First-principles data

[r2SCAN+rVV10] In2CsAs2 (space group I4/mmm, #139): ρ = 5.36 g/cm³, energy relative to competing phases = 59 meV/atom, crystal binding energy relative to isolated atoms = 2.88 eV/atom, N(EF) = 0.20 per eV per atom
[r2SCAN+rVV10] In2ScNaCl6 (space group Fm-3m, #225): atomic volume = 26.5 Å³ per atom
[DFT (r2SCAN)] TaNaO3 (space group R3m, #160): calculated energy gap = 2.97 eV [measured: TaNaO3 (perovskite, Pnma): band gap = 4.0 eV (approximate)]
[vdW-DF3-opt2] Li4CuH3 (space group R-3m): magnetization M = 0.00 Bohr magnetons per atom
[DFT (r2SCAN)] ThLi8O6 (space group R-3, #148): electron effective mass for density of states calculations = 0.70 m0, smallest principal value of the conduction-band effective mass tensor = 0.71 m0, electron effective mass in the heaviest direction = 0.72 m0, splitting between the lowest and next conduction bands at the conduction band minimum = 1.08 eV, hole density-of-states effective mass = 7.56 m0, lowest hole effective mass in any crystal direction = 2.91 m0
[BEEF-vdW] NiLiF3 (space group Imm2, #44), compare: mixture: DFT formation energy E_form (BEEF-vdW) = -2.313 eV/atom, σ(ΔEf) over the BEEF-vdW ensemble = 0.232 eV/atom, spread in the energy relative to the mixture of competing phases = 14 meV/atom, fraction of ensemble samples in which its formation from the competing phases is energetically favourable = 1 %
[r2SCAN+rVV10] Ir2La3C2I2 (space group Immm, #71): transport spin polarisation Pt (negative for minority spin) = 0.0 %, rms Fermi velocity = 6.47 10⁵ m/s, ωp,min over all directions = 0.76 eV, ρ × λ = 22.1 10⁻¹⁶ Ω m², product of bulk resistivity and mean free path along the most favourable axis = 9.6 10⁻¹⁶ Ω m², resistivity times electron mean free path along the axis where the product is largest = 296.1 10⁻¹⁶ Ω m²
[DFT (r2SCAN)] PdNa2S2 (space group Cmc2_1, #36): high-frequency dielectric constant = 6.13